Computed values

Calculations on a sheet of SnGeS2 (-1.5% uniaxial strain in its plane, at right angles to a shortest lattice vector) with rev-vdW-DF2 yield an electron affinity of 3.94 eV. With PW91, we obtain for a sheet of W2S3Se (+0.5% uniaxial strain along a shortest lattice vector) (remark: doubtful) an electron affinity of 3.57 eV. Calculations on a sheet of Sn2SSe (+2.4% uniaxial strain along a shortest lattice vector) with HSE06@PBE yield an electron affinity of 3.40 eV. Calculations on a 2D sheet of BiSbSeTe2 (+2% in-plane biaxial strain) with rSCAN (remark: doubtful) yield an electron affinity of 4.90 eV. With GGA-PBE, we obtain for a 2D sheet of WS2 (+0.75% in-plane biaxial strain) an electron affinity of 4.03 eV. With HSE06@PBE, we obtain for a 2D sheet of NbS2Cl2 an electron affinity of 3.38 eV. Calculations on a sheet of Hf2TiSnS8 (+0.5% uniaxial strain in its plane, at right angles to a shortest lattice vector) with GGA-PBEsol yield an electron affinity of 5.73 eV. With GGA-PBE, we obtain for a 2D sheet of CdSe (remark: doubtful) an electron affinity of 4.80 eV. Calculations on a 2D sheet of CaCdCl4 (uniaxially strained in-plane by -1.5%, normal to a shortest lattice vector) with GGA-PBE yield an electron affinity of 3.99 eV. Calculations on a sheet of Zn2NBr with PBEsol+SOC yield an electron affinity of 3.76 eV. With HSE, we obtain for a sheet of GeSb2Se4 (remark: doubtful) an electron affinity of 5.27 eV. Calculations on a 2D sheet of WMoS2Te2 (+2% in-plane biaxial strain) with GGA-PBEsol yield an electron affinity of 3.99 eV. Calculations on a 2D sheet of LiBiCl4 (+1.5% in-plane biaxial strain) with GGA-PBE yield an electron affinity of 4.73 eV. With SCAN, we obtain for a sheet of AlS (on the lattice of GaS) an electron affinity of 3.85 eV. Calculations on a 2D sheet of WSeTe with r²SCAN yield an electron affinity of 3.61 eV. With GGA-PBE, we obtain for a 2D sheet of ZrSe2 an electron affinity of 5.12 eV. With HSE, we obtain for a 2D sheet of MgCdCl4 an electron affinity of 3.02 eV. With GGA-PBE, we obtain for a 2D sheet of InSe (+0.75% in-plane biaxial strain) an electron affinity of 4.67 eV. Calculations on a 2D sheet of ZrPtSe4 with GGA-PBEsol yield an electron affinity of 4.72 eV. With HSE, we obtain for a 2D sheet of SnPtS4 (uniaxial Δa/a0 = +2%, with a the shortest lattice vector) an electron affinity of 4.67 eV. Calculations on a 2D sheet of Sb2STe2 (+0.75% in-plane biaxial strain) with GGA-PBEsol (remark: doubtful) yield an electron affinity of 4.13 eV. Calculations on a sheet of As2Sb2SeS3Te2 with HSE (remark: doubtful) yield an electron affinity of 4.77 eV. With PW91, we obtain for a 2D sheet of SbGaSe2Te (+1% in-plane biaxial strain) (remark: doubtful) an electron affinity of 4.49 eV. With HSE06@PBE, we obtain for a 2D sheet of In3Ga3Se4Te2 an electron affinity of 4.07 eV. Calculations on a 2D sheet of HfTiN2Cl2 (at the lattice parameters of HfZrN2Cl2) with GGA-PBEsol (remark: doubtful) yield an electron affinity of 5.55 eV. Calculations on a sheet of Sn3GeS8 (+2% uniaxial strain along a shortest lattice vector) with GGA-PBEsol yield an electron affinity of 5.60 eV. With MS2, we obtain for a sheet of Sb2Se2Te (remark: doubtful) an electron affinity of 4.70 eV. Calculations on a sheet of SnBi2Te4 (on the lattice of GeBi2Te4) with GGA-PBEsol yield an electron affinity of 4.09 eV. With GGA-PBE, we obtain for a 2D sheet of ZnBi2Te4 (at the lattice parameters of MnBi2Te4) an electron affinity of 4.46 eV. Calculations on a 2D sheet of BiSb3Se6 with GGA-PBE yield an electron affinity of 5.01 eV. With PBE+D3, we obtain for a 2D sheet of GaSe an electron affinity of 3.75 eV. With MS2, we obtain for a sheet of InSbSe3 (on the lattice of BiSbSe3) (remark: doubtful) an electron affinity of 4.72 eV.